Computed values

We ran HSE06 hybrid DFT on Y on Si's site in 4H-SiC [P63mc] (on the quasi-cubic site of Si, net spin 1 μB at charge 0 and 0 μB at charge -1) and found that its (0/-) level relative to the valence band maximum is 0.78 eV and its (0/-) level's depth below the conduction band minimum is 2.36 eV.
We ran HSE06 hybrid DFT on a La-for-Zr substitution paired with an Y-for-Zr substitution in ordered Hf0.5Zr0.5O2 [Pc] (atomically ordered alloy, global-minimum geometry for each charge state q) (remark: the pair may not be bound; its two charges lie on unlike sites or axes; not checked against measurements) and found that its (0/2-) level relative to the valence band maximum is 1.09 eV, its rate of change with pressure of E_T − E_V for the (0/-2) level is 5 meV/GPa and its d(E_C − E_T)/dp, 0/-2 level is 5 meV/GPa.
We ran DD-r2SCAN on a Si-for-Hf substitution paired with a W-for-Hf substitution in monoclinic hafnia [P21/c] (net magnetization 1 μB (q = -1), 2 μB (q = -2), metastable geometry for q = -2) (remark: may be a broken-symmetry spin state) and found that its (-/2-) level relative to the valence band maximum is 5.69 eV and its (-/2-) level's depth below the conduction band minimum is 0.89 eV.